DFT results

[WC] MgHgZn2Te4 in P3m1 (remark: doubtful: it includes the strain energy of another functional's geometry): heat of formation = -0.4 eV/atom
[r2SCAN-L] V2MoPd in P4/nmm: heat of formation = -0.2 eV/atom
[r2SCAN meta-GGA] CsVOBr3Cl in P1 (remark: doubtful: it includes the strain energy of another functional's geometry): heat of formation = -1.7 eV/atom
[mBEEF] BaCa3SbTe2Cl in Immm: heat of formation = -1.8 eV/atom
[WC] Zn2SnGeN4 in I-4: heat of formation = -0.2 eV/atom
[DFT (PBEsol)] BaIn2O4 in P6322: heat of formation = -1.8 eV/atom
[rVV10] SrLa2O4 in C2/m: heat of formation = -3.3 eV/atom
[DFT-LDA] Ga6Se5S in P3m1: heat of formation = -0.6 eV/atom
[r2SCAN+SOC] CuInSnTe3Se in P1 (remark: doubtful: it includes the strain energy of another functional's geometry): heat of formation = -0.3 eV/atom
[LAK] Sr2CaInO in P4/mmm: heat of formation = -1.5 eV/atom
[PET-OMat-S (machine-learned potential)] Tl2PbCl6 in P-3m1: heat of formation = -1.0 eV/atom
[r2SCAN meta-GGA] CsBa2TaO5 in Immm: heat of formation = -2.9 eV/atom